Computed values

With r²SCAN, we obtain for Fe on Ga's site next to Sn on Ga's site in wurtzite GaN [P63mc] (in its lowest form at each charge) (remark: not checked against measurements) a lowest principal value of the elastic dipole (positive if it expands the crystal) (charge +1, Fermi level at the valence band top) of 7.2 eV, a middle principal value of the elastic dipole (positive if it expands the crystal) (charge +1, Fermi level at the valence band top) of 11.1 eV and a highest principal value of the elastic dipole (positive if it expands the crystal) (charge +1, Fermi level at the valence band top) of 11.1 eV. Calculations on Ta on Ge's site in diamond-cubic Ge [Fd-3m] with r2SCAN with HSE06 band edges (remark: an unsure finite-size correction; unreliable, as a larger cell changes the relaxation energy greatly; this method missed its lab check on levels) yield a relaxation energy (electron capture at charge 0) of 0.12 eV and a mean phonon energy (electron capture at charge 0) of 24 meV. Calculations on Si-Si oxidation in Si(OH)3-Si(SiH3)2GeH3 (SiGe model cluster) by H2O2(aq) (with 3 extra water molecules treated explicitly, 1 mol L⁻¹ etchant, oxidation via a multistep mechanism) with ωB97M-V/C-PCM//B3LYP-D4 (remark: this method missed its lab check; the change with temperature is unreliable) yield a log10 of the Eyring rate per bond in s⁻¹ (80 °C, 1 mol/L of etchant) of -4.6. With HSE, we obtain for V_O defect in the interface region of a-La2O3 on a-SiO2 (distance to interface 1 = 4.1 Å, in a-La2O3, La coordination number 4) (remark: one site in one model) a net spin moment (charge state +2) of 0.00 μB and a shortest distance across the vacancy, La-La (charge state +2) of 4.13 Å. With harmonic transition-state theory on rev-vdW-DF2, we obtain for the surface reaction SiH2Cl2* → SiHCl2* + H* over IrSi(011), Si-terminated, axes b < a < c, with a preadsorbed F density of 5.1 per nm² (surface cell area 1.57 nm²) (remark: this method missed its lab check on clean surfaces' barriers; it may split as it lands) a log10 of the forward rate constant in s⁻¹ (200 °C) of 10.9, a log10 of the forward rate constant in s⁻¹ (300 °C) of 11.1 and a log10 of the forward rate constant in s⁻¹ (400 °C) of 11.3. Calculations on Br on Si's site in diamond cubic Si [Fd-3m] (charge +2, 1 unpaired electron, no free-carrier scattering, 1e20 defects/cm³) with HSE06 (partly with r2SCAN force constants) + T-matrix and Boltzmann transport (remark: the same calculation in r2SCAN missed its lab check on dopants that give free carriers; leaves out scattering by the defect's spin or reorientation; from a small supercell, whose images affect the defect strongly; rough, as an atom is too loosely held to be harmonic) yield a lattice thermal conductivity at 300 K (free paths limited by boundaries to 20 nm) of 12.9 W/(m K), a lattice thermal conductivity at 300 K (free paths limited by boundaries to 100 nm) of 22.7 W/(m K) and a lattice thermal conductivity at 300 K (free paths limited by boundaries to 1000 nm) of 30.8 W/(m K). With RPBE//r2SCAN+rVV10, we obtain for the ligand transfer F* + TiCl4 → Cl* + TiFCl3, which hands Cl to a top Zr atom (originally bonded to 6 F; already with 1 Cl in place of as many F) on (100) surface of β-ZrF4 (1.54 nm² surface cell) (remark: not checked against measurements) an adsorption energy before reaction (negative if bound) of 0.69 eV, a reaction energy (from the separated reactants to the separated products) of 0.41 eV, a reaction energy (from the separated reactants to the adsorbed products, before desorption) of 0.96 eV and a desorption energy of the gaseous product of -0.55 eV. With transition-state theory on PBEsol, we obtain for an isolated Sn adatom on W(211) (remark: the same calculation in r2SCAN+rVV10 missed its lab check on barriers) a rate per path of hopping in the easiest direction (25 °C) of 2e+06 s⁻¹, a rate per path of hopping in the easiest direction (100 °C) of 3.2e+07 s⁻¹, a rate per path of hopping in the easiest direction (250 °C) of 7.4e+08 s⁻¹ and a rate per path of hopping in the easiest direction (400 °C) of 4.2e+09 s⁻¹.